{"compound": "Y2CuInS4", "space_group": "Cmcm", "method": "HSE06 + SOC", "intrinsic Seebeck coefficient along the a axis at 600 K [μV/K]": -416, "intrinsic Sbb(600 K) [μV/K]": 319, "intrinsic Seebeck coefficient along the c axis at 600 K [μV/K]": 888}
{"compound": "TlAgRhF6", "space_group": "P312", "method": "r²SCAN", "net spin moment [μB per atom]": 0.1}
{"compound": "KAuZrTe3", "space_group": "P21/m", "system": "197Au Mössbauer spectrum", "method": "r²SCAN+rVV10", "Au Mössbauer ΔEQ [mm/s]": 0.61, "Au-site Vzz [×10²¹ V/m²]": 5.50, "EFG asymmetry parameter η at the Au site": 0.51}
{"compound": "NbMnAs", "space_group": "Pnma", "method": "r²SCAN", "Neel temperature [K]": 506, "Curie–Weiss θ [K]": 252}
{"compound": "Ag4HgGe2S7", "space_group": "Cc", "method": "r²SCAN", "root-mean-square displacement of Ag along one axis at 298 K [angstrom]": 0.201, "root-mean-square displacement of Hg along one axis at 298 K [angstrom]": 0.199, "root-mean-square displacement of Ge along one axis at 298 K [angstrom]": 0.110, "root-mean-square displacement of S along one axis at 298 K [angstrom]": 0.137}
{"compound": "K3NbSe4", "space_group": "Pnma", "system": "manganese-for-niobium substitution, in the growth that favours it most", "method": "r²SCAN+rVV10 with HSE06 band edges", "remark": "further charges may be stable", "E_form (EF at midgap) [eV]": 0.77}
{"compound": "Rb3PbMn2Br9", "space_group": "P-3m1", "method": "r²SCAN + SOC", "MAE density [MJ/m³]": 0.0075, "magnetocrystalline anisotropy (MCA) [meV per magnetic atom]": 0.012}
{"compound": "Mg3Rh2Au", "space_group": "Cmmm", "method": "r²SCAN", "lowest plasmon frequency [eV]": 13.09}
{"compound": "ordered GaSb0.75As0.25", "space_group": "I-42m", "system": "hydrogen interstitial", "method": "HSE", "ε(+1/-1) − Ev [eV]": 0.59, "Ec − ε(+1/-1) [eV]": 0.28}
{"compound": "PdAu2Sn4", "space_group": "C2/m", "method": "r²SCAN", "magnitude of CQ(Au) [MHz]": 156, "frequency of the uppermost Au NQR line [MHz]": 81.8}
{"compound": "CuMoTeO6", "space_group": "P2_12_12", "method": "r²SCAN+rVV10", "root-mean-square displacement of Cu along one axis at 298 K [angstrom]": 0.084, "root-mean-square displacement of Mo along one axis at 298 K [angstrom]": 0.085, "root-mean-square displacement of Te along one axis at 298 K [angstrom]": 0.076, "root-mean-square displacement of O along one axis at 298 K [angstrom]": 0.105}
{"compound": "RbHg2InS4", "space_group": "I222", "method": "r²SCAN+rVV10", "Hg-site Vzz [×10²¹ V/m²]": -67.4, "EFG asymmetry parameter η at the Hg site": 0.12}
{"compound": "Cu2AuAl", "space_group": "P4/mmm", "method": "r²SCAN", "magnitude of CQ(Au) [MHz]": 96.6, "frequency of the uppermost Au NQR line [MHz]": 48.3}
{"compound": "NaBaMoF6", "space_group": "P312", "method": "r²SCAN + SOC", "MAE density [MJ/m³]": 0.22, "magnetocrystalline anisotropy (MCA) [meV per magnetic atom]": 0.21, "anisotropy field [T]": 2.4, "magnetic hardness parameter √(K/(μ₀M_s²))": 2.34, "upper limit of the energy product [kJ/m³]": 10}
{"compound": "La2Y3N4", "space_group": "C2/m", "method": "r²SCAN", "closest Y–N contact distance [angstrom]": 2.33, "closest La–N contact distance [angstrom]": 2.44}
{"compound": "VNiPt2", "space_group": "I4/mmm", "method": "r²SCAN", "Curie–Weiss θ [K]": 93}
{"compound": "4H-ZnS", "system": "p-type transport", "method": "HSE06 + SOC", "maximum S²σ/τ at room temperature for abs(S) ≥ 100 μV/K [×10¹⁰ W/(m K² s)]": 10}
{"compound": "NbVGa", "space_group": "Imma", "method": "r²SCAN", "remark": "The state that began with all its spins parallel has lost its moments, and lies 8.0 meV per spin above this order in r2SCAN, which is far less than parallel spins do in the model. So its spins don't follow the model, and none of these values can be relied on", "Curie–Weiss θ [K]": -377}
{"compound": "Ti2MnGa2", "space_group": "P4/mbm", "method": "r²SCAN", "mean spins by Hirshfeld partitioning (Mn) [μB]": 3.41}
{"compound": "Cu3PSe3S", "space_group": "Cm", "method": "r²SCAN", "m_pol (holes) [m_0]": 0.48}
{"compound": "wurtzstannite Cu2CdGeS4", "system": "on the r2SCAN structure", "method": "G0W0@PBE", "calculated band gap [eV]": 1.5, "observed": "band gap = 2.05 eV (orthorhombic)"}
{"compound": "Ba5Si2Sb", "space_group": "I4/mcm", "method": "r²SCAN", "net spin moment [μB per atom]": 0.0}
{"compound": "Y5S4", "space_group": "R-3m", "method": "r²SCAN", "elastic stiffness C44 [GPa]": 32.9, "elastic stiffness C14 [GPa]": 2.1}
{"compound": "ScTa2S4", "space_group": "Imm2", "method": "r²SCAN", "3d orbital population per Sc atom (occupied states)": 1.9, "normalized first moment of the occupied Sc 3d projected density of states about the VBM [eV]": -3.22, "5d orbital population per Ta atom (occupied states)": 4.0, "3p orbital population per S atom (occupied states)": 4.5, "normalized first moment of the occupied S 3p projected density of states about the VBM [eV]": -5.19}